Y4Zn3Ga (R-3m) | SevenNet-0 (machine-learned potential) | bulk modulus: 63 GPa
Cr₃OsS₄ (No. 2) | MACE-MPA-0 (machine-learned potential) | bulk modulus: 114 GPa
Rb₂HgGeSe₄ (No. 121) | PET-OMat-S (machine-learned potential) | bulk modulus: 17 GPa
Ir₂Sb₂TeS (No. 4) | MACE-MPA-0+D3(BJ) (machine-learned potential) | bulk modulus: 153 GPa
TiGe₂ (No. 11) | PET-OMat-S (machine-learned potential) | bulk modulus: 101 GPa
K₂Y₂Si₂SeS₇ (No. 1) | MACE-MPA-0 (machine-learned potential) | bulk modulus: 24 GPa
ordered InP₀.₈Sb₀.₂ (No. 44) | MACE-MPA-0 (machine-learned potential) | bulk modulus: 60 GPa
PtPd₃Au₂ (No. 123) | PBEsol | bulk modulus: 207 GPa
Al₃GaP₃Sb (No. 38) | r2SCAN | bulk modulus: 79 GPa
FeCuIr₄Al₈ (No. 47) | PET-OMat-S (machine-learned potential) | bulk modulus: 160 GPa
Nb2WCN2 (P-6m2) | PBEsol | bulk modulus: 339 GPa
Pb10TeSSe8 (P-1) | GFN1-xTB (tight binding) | bulk modulus: 94 GPa
MnP-type ZrTe (Pnma) | HSE06 | bulk modulus: 96 GPa
WMoP₂Sb₂ (No. 8) | PBEsol | bulk modulus: 161 GPa
Ag₂GeSiTe₄ (No. 42) | PET-MAD-S 1.6 (machine-learned potential) | bulk modulus: 34 GPa
BeZn₃Se₂S₂ (No. 35) | HSE06 | bulk modulus: 73 GPa